{"formula": "Sc4CoAg3", "sg": "P4/mmm", "case": "+3.6% uniaxial strain along [001]", "xc": "r²SCAN", "magnetic moment per atom [μB per atom]": 0.07}
{"formula": "Tl3MnCl5", "sg": "I4/mcm", "xc": "PBEsol+SOC", "magnetic moment per atom [μB per atom]": 0.56}
{"formula": "ordered Zn0.25Cd0.75Te0.25Se0.75", "sg": "R3m, No. 160", "xc": "PBEsol", "ΔHf [eV atom⁻¹]": -0.52}
{"formula": "Pd3Cu3Sn2", "sg": "Pmmm, No. 47", "xc": "PBEsol", "average DOS within approximately ±0.2 eV of the Fermi level [states/eV per atom]": 0.423, "isotropic shear modulus μ (Hill approximation) [GPa]": 38.64, "Hill-averaged Young's modulus [GPa]": 107.2, "Poisson's ratio (Hill)": 0.387, "longitudinal wave speed cL in a polycrystal [km s⁻¹]": 4.466, "transverse wave speed cT in a polycrystalline solid [km s⁻¹]": 1.917}
{"formula": "lithium bismuthate", "sg": "R3c, No. 161", "xc": "PBEsol", "volume [Å³ per atom]": 11.6}
{"formula": "barium manganese tungstate", "sg": "C2/m, No. 12", "case": "on the lattice of Sr2MnWO6", "xc": "HSE06", "remark": "doubtful", "theoretical bandgap energy [eV]": 2.04}
{"formula": "Ru2CoNiAl4", "sg": "I-4m2, No. 119", "xc": "r²SCAN", "crystal density [g cm⁻³]": 7.129, "average distance from each atom to its closest neighbor [Å]": 2.506, "a [Å]": 5.840, "unit-cell edge length c [Å]": 11.68}
{"formula": "Mg2La2Sb2C", "sg": "I4/mmm", "xc": "LDA", "average DOS within approximately ±0.2 eV of the Fermi level [states/eV per atom]": 0.228}
{"formula": "Cu2Al5", "sg": "R-3m", "case": "+1.6% biaxial strain in the (0001) plane, other dimensions held", "xc": "PBEsol", "theoretical bandgap energy [eV]": 0.00}
{"formula": "HfTa2W8", "sg": "C2/m", "xc": "PET-MAD-S 1.6 (machine-learned potential)", "isotropic shear modulus μ (Hill approximation) [GPa]": 98.88, "Hill-averaged Young's modulus [GPa]": 255.2, "Poisson's ratio (Hill)": 0.290, "longitudinal wave speed cL in a polycrystal [km s⁻¹]": 4.287, "transverse wave speed cT in a polycrystalline solid [km s⁻¹]": 2.329, "elastic-constant Debye temperature TD [K]": 302.9}
{"formula": "CoNi4Cu3", "sg": "P2/m, No. 10", "case": "+1% biaxial strain in the (001) plane", "xc": "HSE06", "theoretical bandgap energy [eV]": 0.00}
{"formula": "MoFeCoGe", "sg": "F-43m, No. 216", "xc": "RPA@PBEsol", "remark": "doubtful: it includes the strain energy of another functional's geometry", "ΔHf [eV atom⁻¹]": 0.05}
{"formula": "Sc2Al3SiGe", "sg": "P-1, No. 2", "case": "+4.5% biaxial strain in the (001) plane, other dimensions held", "xc": "HSE06", "average DOS within approximately ±0.4 eV of the Fermi level [states/eV per atom]": 0.273}
{"formula": "Ag7In", "sg": "Pmmm, No. 47", "case": "on the lattice of Ag7Al", "xc": "r²SCAN", "theoretical bandgap energy [eV]": 0.00}
{"formula": "Ba2PbZr2O7", "sg": "I4/mmm, No. 139", "case": "at 10 GPa", "xc": "r²SCAN", "a [Å]": 4.100, "unit-cell edge length c [Å]": 21.25, "crystal density [g cm⁻³]": 7.217, "average distance from each atom to its closest neighbor [Å]": 2.205, "average distance from the Zr site to its 6 nearest neighbors [Å]": 2.057}
{"formula": "Na2AgCoCl6", "sg": "P-3m1", "xc": "PET-OMat-S (machine-learned potential)", "volume [Å³ per atom]": 27.0}
{"formula": "Fe7Al", "sg": "I4/mmm, No. 139", "xc": "WC", "remark": "doubtful: it includes the strain energy of another functional's geometry", "ΔHf [eV atom⁻¹]": -0.08}
{"formula": "Sc2CrAu9", "sg": "P4/mmm, No. 123", "xc": "r²SCAN", "ΔHf [eV atom⁻¹]": -0.37}
{"formula": "SrRh2SiGe", "sg": "P4/nmm, No. 129", "xc": "PET-MAD-S 1.6 (machine-learned potential)", "lowest ω_opt(Γ) (< 0 if imaginary) [cm⁻¹]": 72.70}
{"formula": "In6GaP2Sb5", "sg": "R3m, No. 160", "xc": "PBEsol", "ΔHf [eV atom⁻¹]": -0.05}
{"formula": "Zn3Al3Si2TaO14", "sg": "P321", "xc": "PBEsol", "effective mass of electrons [m_e]": 0.42}
{"formula": "HfNbCSi", "sg": "R3m", "xc": "SCAN", "average DOS within approximately ±0.2 eV of the Fermi level [states/eV per atom]": 0.698, "average Fermi velocity [10⁵ m/s]": 3.466}
{"formula": "B3P2As", "sg": "P3m1", "xc": "HSE12", "theoretical bandgap energy [eV]": 2.02}
{"formula": "MoAlOF2", "sg": "P4/mmm", "case": "on the lattice of MoInOF2", "xc": "r²SCAN", "remark": "doubtful", "max. atomic spin moment ms [μ_B]": 0.985}